{"formula": "ordered AlAs₀.₅Sb₀.₅", "sg": "P-4m2", "xc": "RPBE+D3", "elastic modulus C13 [GPa]": 45.12, "elastic modulus C33 [GPa]": 91.03, "elastic modulus C44 [GPa]": 44.11, "Poisson's ratio (Hill)": 0.262, "empirical Vickers hardness estimate [GPa]": 5.158, "longitudinal sound speed in the polycrystalline material [km/s]": 5.181}
{"formula": "zinc-blende Si₀.₅Ge₀.₅", "sg": "F-43m", "xc": "DFT (r2SCAN)", "V/N [Å³ per atom]": 21.4}
{"formula": "Zr2Ti3N5", "sg": "I4/mmm", "case": "-1.5% biaxial strain in the (001) plane", "xc": "PET-MAD-S 1.6 (machine-learned potential)", "V/N [Å³ per atom]": 10.5}
{"formula": "h-ScN", "sg": "P63/mmc", "case": "-2% uniaxial strain along [0001]", "xc": "revPBE+D3(BJ)-ATM", "lowest zone-centre optic mode frequency (negative when imaginary) [cm^-1]": 283.0}